First-principles data

| Compound | Symmetry | experiment | Theory | Result |
|---|---|---|---|---|
| TiNbO5H | Pnma | - | HSE06+D3 | calculated minimum direct band gap 4.93 eV; calculated band gap including spin-orbit coupling 4.74 eV; density ρ 3.67 g/cm^3; energy above the convex hull of competing phases 51 meV per atom |
| Al12Ga12Os7 | Pm-3 | - | hybrid DFT (HSE06) | calculated minimum direct band gap 0.45 eV |
| AgInTe2 (silver indium telluride) | Pna2_1 | AgInTe2 (I-42d): smallest direct gap 1.12 eV (300 K, absorption) | hybrid DFT (HSE06) | calculated minimum direct band gap 1.07 eV |
| Si19As4 | P3m1 | - | r2SCANh | calculated minimum direct band gap 1.23 eV; density ρ 2.91 g/cm^3; energy above the convex hull of competing phases 31 meV per atom |
| CaGeTe2 | R-3m | - | hybrid DFT (HSE06) | calculated minimum direct band gap 2.08 eV |
| ordered In0.2Al0.8As | I-4 | - | hybrid DFT (HSE06) | calculated minimum direct band gap 2.41 eV; calculated band gap including spin-orbit coupling 2.03 eV |
| WBaON2 | Pna2_1 | - | r2SCANh | calculated minimum direct band gap 1.94 eV; calculated band gap including spin-orbit coupling 1.92 eV; density ρ 8.36 g/cm^3; energy above the convex hull of competing phases 24 meV per atom |
| Mg2YNaS4 | P-3m1 | - | hybrid DFT (HSE06) | calculated minimum direct band gap 4.11 eV |
| AlTa2O6 | P42/mnm | - | hybrid DFT (HSE06) | calculated minimum direct band gap 1.54 eV; calculated band gap including spin-orbit coupling 1.44 eV |
| LuScPdB3C3Bi | R3 | - | hybrid DFT (HSE06) | calculated minimum direct band gap 0.64 eV |
| Nb3YO6 | R32 | - | hybrid DFT (HSE06) | calculated minimum direct band gap 2.33 eV; calculated band gap including spin-orbit coupling 2.05 eV |
| WTeSe | R3m | - | r2SCAN+rVV10 | calculated minimum direct band gap 1.46 eV |
| FeRhO4H2 | R3m | - | hybrid DFT (HSE06) | calculated minimum direct band gap 2.47 eV |
| WTiO5 | P-1 | - | r2SCANh | calculated minimum direct band gap 3.60 eV; calculated band gap including spin-orbit coupling 3.49 eV; density ρ 6.65 g/cm^3; energy above the convex hull of competing phases 33 meV per atom |
| Be15ZnO16 | P3m1 | - | hybrid DFT (HSE06) | calculated minimum direct band gap 3.69 eV |
| MoBO3 | P6322 | - | r2SCAN+U | calculated minimum direct band gap 3.82 eV; calculated band gap including spin-orbit coupling 3.56 eV |
| Sn2PbTeSe2 | Pnma | - | hybrid DFT (HSE06) | calculated minimum direct band gap 0.86 eV |
| RbBa4As3O12 | P6_3 | - | r2SCAN0 | calculated minimum direct band gap 6.14 eV; density ρ 4.60 g/cm^3; energy above the convex hull of competing phases 55 meV per atom |
| PdPtSe2 | P42/m | - | hybrid DFT (HSE06) | calculated minimum direct band gap 0.85 eV; calculated band gap including spin-orbit coupling 0.60 eV |
| SrBiFeTiO6 | Pc | - | hybrid DFT (HSE06) | calculated minimum direct band gap 3.67 eV |
| SnMn2Te4 | Pnma | - | hybrid DFT (HSE06) | calculated minimum direct band gap 0.52 eV |
| ZnCu2SiTe4 | I-4 | ZnCu2SiTe4 (stannite, I-42m): band gap 1.47 eV (300 K, direct) | hybrid DFT (HSE06) | calculated minimum direct band gap 1.45 eV |
| Bi2Se3 | R-3m | band gap 0.27 eV (tetradymite, 298 K), density 7500 kg/m³ | HSE06+D3 | calculated minimum direct band gap 0.58 eV; density ρ 7.98 g/cm^3; energy above the convex hull of competing phases -63 meV per atom |
| WHfLi2N4 | Pmn2_1 | - | DFT (r2SCAN) | calculated minimum direct band gap 2.78 eV |